Computed values

## Ca₂Ga₂Se₂S₃ (space group P-3m1), shells: S 3p Se 4p
PBEsol-1/2 on S 3p and Se 4p results
DFT-1/2 band gap Eg (PBEsol, self-energy correction on S 3p and Se 4p): 2.34 eV